According to r²SCAN+SOC, electrons in LiMg2RuH7 in P63/mmc has a peak thermoelectric power factor per relaxation time at 300 K of 12 ×10¹⁰ W/(m K² s), a peak thermoelectric power factor per relaxation time at 600 K of 33 ×10¹⁰ W/(m K² s) and a peak thermoelectric power factor per relaxation time at 900 K of 56 ×10¹⁰ W/(m K² s).
At the r²SCAN+SOC level, electrons in half-Heusler ErAuSn in F-43m (remark: The undoped crystal's own electrons and holes change the coefficient by 10 μV/K or more up to 10²⁰ per cm³ at 300 K, up to 10²⁰ at 600 K and up to 10²⁰ at 900 K, and the second set's often at heavier doping and lower temperature too. Those values hang on the overlap, and on giving electrons and holes the same relaxation time. r2SCAN can close a real gap. In the DFT code and without spin-orbit coupling, HSE06 gives these bands a gap of 0.20 eV) shows a peak thermoelectric power factor per relaxation time at 600 K for a thermopower magnitude of 100 μV/K or more of 32 ×10¹⁰ W/(m K² s).
At the HSE06+SOC level, holes in BiAlF6 in R-3 (remark: The holes are so heavy that they may hop rather than move in bands, which the calculation assumes) shows a peak thermoelectric power factor per relaxation time at 300 K of 11 ×10¹⁰ W/(m K² s), a peak thermoelectric power factor per relaxation time at 600 K of 13 ×10¹⁰ W/(m K² s) and a peak thermoelectric power factor per relaxation time at 900 K of 11 ×10¹⁰ W/(m K² s).
According to r²SCAN+SOC, CB electrons in Sn<sub>2</sub>MgF<sub>6</sub> in P2<sub>1</sub>/c, no. 14 has a peak thermoelectric power factor per relaxation time at 300 K of 8.6 ×10¹⁰ W/(m K² s), a peak thermoelectric power factor per relaxation time at 600 K of 23 ×10¹⁰ W/(m K² s) and a peak thermoelectric power factor per relaxation time at 900 K of 34 ×10¹⁰ W/(m K² s).
At the HSE06 hybrid DFT level, hole transport in PbAgNd in P6<sub>3</sub>mc, no. 186 shows a peak thermoelectric power factor per relaxation time at 300 K of 0.29 ×10¹⁰ W/(m K² s), a peak thermoelectric power factor per relaxation time at 600 K of 2.0 ×10¹⁰ W/(m K² s) and a peak thermoelectric power factor per relaxation time at 900 K of 5.1 ×10¹⁰ W/(m K² s).
According to r²SCAN+SOC, hole transport in ordered Sr<sub>3</sub>Sb<sub>0.5</sub>P<sub>1.5</sub> in P2<sub>1</sub>/m, no. 11 (remark: The undoped crystal's own electrons and holes change the coefficient by 10 μV/K or more up to 10¹⁸ per cm³ at 900 K, and the second set's often at heavier doping and lower temperature too. Those values hang on the gap, and on giving electrons and holes the same relaxation time. r2SCAN usually makes a gap too narrow. HSE06 gives these bands a gap of 1.28 eV) has a peak thermoelectric power factor per relaxation time at 300 K of 14 ×10¹⁰ W/(m K² s), a peak thermoelectric power factor per relaxation time at 600 K of 22 ×10¹⁰ W/(m K² s) and a peak thermoelectric power factor per relaxation time at 900 K of 24 ×10¹⁰ W/(m K² s).
According to r²SCAN+SOC, hole transport in ZnBeGe<sub>2</sub>As<sub>4</sub> in I-4, no. 82 (remark: The undoped crystal's own electrons and holes change the coefficient by 10 μV/K or more up to 10¹⁸ per cm³ at 900 K, and the second set's often at heavier doping and lower temperature too. Those values hang on the gap, and on giving electrons and holes the same relaxation time. r2SCAN usually makes a gap too narrow. HSE06 gives these bands a gap of 1.20 eV) has a peak thermoelectric power factor per relaxation time at 300 K for a thermopower magnitude of 100 μV/K or more of 6.8 ×10¹⁰ W/(m K² s) and a peak thermoelectric power factor per relaxation time at 600 K for a thermopower magnitude of 100 μV/K or more of 29 ×10¹⁰ W/(m K² s).
At the HSE06+SOC level, CB electrons in ordered HgGe<sub>0.5</sub>Si<sub>0.5</sub>P<sub>2</sub> in I-4, no. 82 shows a peak thermoelectric power factor per relaxation time at 300 K for a thermopower magnitude of 100 μV/K or more of 4.8 ×10¹⁰ W/(m K² s), a peak thermoelectric power factor per relaxation time at 600 K for a thermopower magnitude of 100 μV/K or more of 17 ×10¹⁰ W/(m K² s) and a peak thermoelectric power factor per relaxation time at 900 K for a thermopower magnitude of 100 μV/K or more of 47 ×10¹⁰ W/(m K² s).